Calculated properties

Calculations on the neutral Ni vacancy (V_Ni) (site 1 of 2) in tetragonal ZnNi₆Mn (space group P4/mmm, tetragonal) (periodic cell with 32 atoms) with r2SCAN meta-GGA yield an average DOS within approximately ±0.4 eV of the Fermi level of 0.744 states/eV per atom, a spin polarization near the Fermi level of -45.21 %, a net μ_spin per cell of 26.54 μ_B and a largest local magnetic moment (spin contribution) of 3.659 μ_B. With optB86b-vdW, we obtain for W replacing Mo (W_Mo) in cubic AlCoMoTi (space group F4̄3m, cubic) (1 of 8 replaced) an average DOS within approximately ±0.4 eV of the Fermi level of 1.202 states/eV per atom, a spin polarization near the Fermi level of -2.45 %, a net μ_spin per cell of 21.54 μ_B and a largest local magnetic moment (spin contribution) of 1.284 μ_B. Calculations on Ru substituting for Ga in MnGa4 (space group R-3m) (1 in 24) with DFT (PBEsol) yield an average DOS within approximately ±0.4 eV of the Fermi level of 0.415 states/eV per atom, a spin polarization near the Fermi level of 9.95 %, a net μ_spin per cell of 1.389 μ_B and a largest local magnetic moment (spin contribution) of 1.000 μ_B. Calculations on Sn replacing Al (Sn_Al) in tetragonal Al₂RhZr (space group P4/mmm, tetragonal) (1 of 16 replaced) with DFT (PBEsol) yield an average DOS within approximately ±0.4 eV of the Fermi level of 0.552 states/eV per atom. With HSE06 hybrid DFT, we obtain for tetragonal Ni₂CoSb (space group P4/mmm, tetragonal) an average DOS within approximately ±0.4 eV of the Fermi level of 0.500 states/eV per atom, a G_VRH of 88.24 GPa, an isotropic Young's modulus in the Voigt–Reuss–Hill (VRH) scheme of 231.1 GPa, an elastic constant C11 of 313.4 GPa, an elastic constant C12 of 136.9 GPa and an elastic constant C13 of 152.0 GPa. Calculations on orthorhombic Sn₂Pt₃ (space group Cmcm, orthorhombic) with optB88-vdW yield an average DOS within approximately ±0.4 eV of the Fermi level of 0.384 states/eV per atom. With optB88-vdW, we obtain for orthorhombic Ir₅Ti₆ (space group Cmmm, orthorhombic) an average DOS within approximately ±0.4 eV of the Fermi level of 0.916 states/eV per atom. With mBEEF, we obtain for rhombohedral CoFe₃NbZr (space group R3m, rhombohedral) (remark: not the ground state) an average DOS within approximately ±0.4 eV of the Fermi level of 0.857 states/eV per atom and a spin polarization near the Fermi level of -22.58 %. With r2SCAN meta-GGA, we obtain for neutral interstitial Sn (Snᵢ) in hexagonal Sn₃Hf₅ (space group P6₃/mcm, hexagonal) (periodic cell with 32 atoms) an average DOS within approximately ±0.4 eV of the Fermi level of 0.475 states/eV per atom. Calculations on Sn2SiGeTe6 (space group P31m) with r2SCAN+rVV10 yield an average DOS within approximately ±0.4 eV of the Fermi level of 0.328 states/eV per atom and a mixing energy relative to SnSiTe₃ and SnGeTe₃ in the P3̄1m structure of 0.701 meV atom⁻¹. Calculations on Au replacing Ir (Au_Ir) (site 3 of 5) in trigonal Co₉Ir₅ (space group P3m1, trigonal) (with 20% gold) with MS-PBEl yield an average DOS within approximately ±0.4 eV of the Fermi level of 0.984 states/eV per atom, a spin polarization near the Fermi level of -22.67 %, a net μ_spin per cell of 17.55 μ_B and a largest local magnetic moment (spin contribution) of 1.933 μ_B. Calculations on neutral antisite Zn on the Mg sublattice (Zn_Mg) (next to 8 Mg and 2 Zn) in triclinic ZnMg₁₁Ba (space group P1̄, triclinic) (periodic cell with 26 atoms) with vdW-DF-cx yield an average DOS within approximately ±0.4 eV of the Fermi level of 0.461 states/eV per atom. With HSE06 hybrid DFT, we obtain for monoclinic Ga₅AgCa₂ (space group P2₁/m, monoclinic) an average DOS within approximately ±0.4 eV of the Fermi level of 0.251 states/eV per atom. Calculations on the neutral Hf vacancy (V_Hf) (next to 5 Co, 7 Cr and 4 Hf) in orthorhombic CoCrHf (space group Amm2, orthorhombic) (periodic cell with 36 atoms) with HSE06 hybrid DFT yield an average DOS within approximately ±0.4 eV of the Fermi level of 0.618 states/eV per atom. With HSE06 hybrid DFT, we obtain for tetragonal ZnRu₄Ti₅ (space group P4/mmm, tetragonal) an average DOS within approximately ±0.4 eV of the Fermi level of 0.203 states/eV per atom. Calculations on a neutral Hf interstitial in HfTiMo2N2 (space group Pm) (24-atom cell) with SG4 (remark: doubtful: the average over energy may be far from the value at the Fermi level itself, and can even change the other way) yield an average DOS within approximately ±0.4 eV of the Fermi level of 0.505 states/eV per atom. Calculations on Zr replacing Mo (Zr_Mo) in cubic Al₂Mo₃C (space group P4₁32, cubic) (1 of 12 replaced) with r2SCAN meta-GGA yield an average DOS within approximately ±0.4 eV of the Fermi level of 0.558 states/eV per atom. Calculations on a neutral N vacancy (next to 4 Al) in Ga2Al4N3As3 (space group P3m1) (36-atom cell) with optB88-vdW yield an average DOS within approximately ±0.4 eV of the Fermi level of 0.166 states/eV per atom. Calculations on Cu replacing Zn (Cu_Zn) in monoclinic ZnLaC (space group C2/m, monoclinic) (1 of 8 replaced) with r2SCAN+rVV10 yield an average DOS within approximately ±0.4 eV of the Fermi level of 0.667 states/eV per atom. With DFT (PBEsol), we obtain for orthorhombic Al₄Np (space group Imma, orthorhombic) (remark: not the ground state) an average DOS within approximately ±0.4 eV of the Fermi level of 1.462 states/eV per atom, a spin polarization near the Fermi level of 68.04 % and a largest local magnetic moment (spin contribution) of 3.438 μ_B. With rVV10, we obtain for Bi replacing Se (Bi_Se) (site 2 of 5) in trigonal Pt₅SSe₅Te₄ (space group P3m1, trigonal) (1 of 15 replaced) an average DOS within approximately ±0.4 eV of the Fermi level of 0.353 states/eV per atom. With HSE06 hybrid DFT, we obtain for Ba3SrPt3 (space group R-3) an average DOS within approximately ±0.4 eV of the Fermi level of 0.426 states/eV per atom. With HSE06 hybrid DFT, we obtain for the neutral Ga vacancy (V_Ga) (site 1 of 3) in tetragonal Ga₄AgBa₂Ge₃ (space group P4̄m2, tetragonal) (periodic cell with 30 atoms) an average DOS within approximately ±0.4 eV of the Fermi level of 0.273 states/eV per atom. Calculations on As replacing N (As_N) in monoclinic Zr₆N (space group C2/m, monoclinic) (1 of 4 replaced) with optPBE-vdW yield an average DOS within approximately ±0.4 eV of the Fermi level of 0.999 states/eV per atom.